Computed values

r²SCAN predicts that a regular Si-Si bond with added H and Cl near the interface of nitrided SiO2 on Si(001) (1.2 Å on the silicon side of interface no. 1) (remark: one site in one model; this method missed its lab check) has a Si–H separation at charge state 0 of 1.506 Å, a ν̃_harm(Si-H), charge state 0 of 2035 cm^-1, an anharmonic ν̃(Si–H) stretch, charge state 0 of 1969 cm^-1, a harmonic Si-D stretching-mode wavenumber in the 0 charge state of 1465 cm^-1 and an anharmonically corrected Si-D stretch wavenumber for charge state 0 of 1429 cm^-1.
r²SCAN predicts that a V_O–H complex near the o-Hf<sub>0.5</sub>Zr<sub>0.5</sub>O<sub>2</sub>(100)/a-SiO<sub>2</sub> interface (depth in a-SiO<sub>2</sub> = 5.7 Å, relative to interface 1) (remark: one site in one model; this method missed its lab check) has a Si–H separation at charge state +1 of 1.455 Å, a ν̃_harm(Si-H), charge state +1 of 2386 cm^-1, an anharmonic ν̃(Si–H) stretch, charge state +1 of 2327 cm^-1, a harmonic Si-D stretching-mode wavenumber in the +1 charge state of 1717 cm^-1 and an anharmonically corrected Si-D stretch wavenumber for charge state +1 of 1686 cm^-1.